Computed values

MoO12Te3 [R-3] by GGA-PBE → electron effective mass m* 0.64 mₑ
Ge3Si3N8 [C2] by MACE-MPA-0 (machine-learned potential) → ΔH_f -0.53 eV per atom
Hf3C2N [C2/m], +2.25% biaxial strain in the (010) plane, other dimensions held by GGA-PBE → computed energy gap 0.00 eV
Al2NP [P3m1], at 5 GPa by HSEsol → computed E_g (direct) 0.222 eV